Computed values

Q: What does DFT-r2SCAN give for an O atom (neighbours Zn at 1.94 Å (which has 4 O), In at 2.07 Å (6 O), In at 2.18 Å (6 O), In at 2.34 Å (6 O); 3.59 Å from the defect) at an O vacancy (charge +2; the missing O was bonded to 2 Ga and 1 Zn; nearest metals Zn at 1.9 Å, Ga at 2.1 Å, Ga at 2.7 Å, In at 3.6 Å and Ga at 3.8 Å) in InGaZnO4 in the amorphous phase (remark: not checked against measurements; a learned potential made the glass; includes a lasting rearrangement of the glass; without the cell's charged background, about 0.2 eV higher per unit of positive charge; with the core hole its sign may differ)?
A: The initial-state O 1s binding-energy shift (relative to its element's mean in the defect-free film) is -0.43 eV and the initial-state O 1s binding-energy shift (relative to the same atom without the defect) is -0.73 eV.